crystal, space group, system, theory, length of lattice vector a [angstrom], cell parameter along the b axis [angstrom], length of lattice vector c [angstrom], average of the 8 shortest interatomic distances from the doping site [angstrom], volume change per atom [%]
CoNi3Si8, Cmmm, "Fe_Ni defect (site 1 of 2), 1 of 6 replaced", DFT (PBEsol), 7.557, 10.69, 3.779, 2.283, -0.576